Calculated properties

PBE0-D3(BJ)//ωB97X-D3(BJ) run on gaseous Hf(OMe)3(SMe), name: (methanethiolato)trimethoxohafnium (remark: not checked against measurements; the ion is at best metastable) finished: vertical detachment energy (VDE) of the anion = 1.17 eV
ωB97M-V//ωB97X-D3(BJ) run on gaseous BCl2(OtBu), name: (tert-butoxy)dichloroborane (remark: not checked against measurements; the ion is at best metastable) finished: vertical detachment energy (VDE) of the anion = 1.20 eV
B2GP-PLYP-D3(BJ)//ωB97X-D3(BJ) run on gaseous WOS, name: oxosulfidotungsten (remark: not checked against measurements; spin-contaminated) finished: vertical detachment energy (VDE) of the anion = 2.57 eV
B2GP-PLYP-D3(BJ)//ωB97X-D3(BJ) run on gaseous BMe3(OH2), name: aquatrimethylboron (remark: not checked against measurements; the ion is at best metastable) finished: negative-ion vertical detachment energy (ion made up of loosely held fragments) = 3.57 eV